SG4 predicts that a (001) thin film of CaInF6 (about 13 Å thick) has a density of electronic states g(E) within roughly 0.2 eV on either side of the Fermi level of 1.997 states/eV per atom.
HISS predicts that the (010) surface of HfNb3C2N2 (Cm) (4.6 Å film) has a density of electronic states g(E) within roughly 0.2 eV on either side of the Fermi level of 0.511 states/eV per atom.
DFT (PBEsol) predicts that the (110) face of Ni2CuAl (Pmmm) (10.3 Å film) has a density of electronic states g(E) within roughly 0.2 eV on either side of the Fermi level of 0.430 states/eV per atom.
HSE06 hybrid DFT gives the (100) face of LaRuNiGa2 (P4/nmm) (4.3 Å film) (remark: doubtful) a density of electronic states g(E) within roughly 0.2 eV on either side of the Fermi level of 0.352 states/eV per atom.
HSE12s gives the (101) face of TaPt (P4/mmm) (13.8 Å film) a density of electronic states g(E) within roughly 0.2 eV on either side of the Fermi level of 0.520 states/eV per atom.
HSE12s predicts that the (010) surface of Cr3C (Pnma) (9.9 Å film) has a density of electronic states g(E) within roughly 0.2 eV on either side of the Fermi level of 0.538 states/eV per atom.
optB88-vdW gives the (101) face of Rh4CuAl5 (P4/mmm) (11.6 Å film) a density of electronic states g(E) within roughly 0.2 eV on either side of the Fermi level of 0.398 states/eV per atom.
r²SCAN+D3(BJ) predicts that ScIn2Se4 (R-3m) has a density of electronic states g(E) within roughly 0.2 eV on either side of the Fermi level of 0.504 states/eV per atom.